Compound	Symmetry	Functional	Volume [Å³ per atom]
ScBiAl2O6	R3	PBE	11
SiGe7	Pmm2	LDA	22